First-principles data

Calculations on Ti on Si's site next to a vacancy of Si in 4H-SiC in P63mc (4H polytype, charge -2, spin 1, on the hexagonal site of Si and the quasi-cubic site of Si, about Cs symmetry, nucleus: C with 3 Si at 1.83 Å, with the most spin, mean of 2 alike) with r2SCAN on HSE06 geometries (remark: in a test radical the isotropic part was over 25% off the all-electron value) yield an isotropic HFCC for ¹³C of 78.6 MHz and an anisotropic ¹³C HFC A_aniso (A∥ = A_iso + 2A_aniso) of 24.1 MHz. Calculations on Cu on C's site in C in Fd-3m (charge -2, spin 1/2, about Cs symmetry, nucleus: C with 3 C at 1.49 to 1.50 Å and 1 Cu at 1.79 Å, 1.79 Å from the atom with the most spin) with r2SCAN on HSE06 geometries (remark: in a test radical the isotropic part was over 25% off the all-electron value) yield an isotropic HFCC for ¹³C of 97.3 MHz and an anisotropic ¹³C HFC A_aniso (A∥ = A_iso + 2A_aniso) of 36.1 MHz.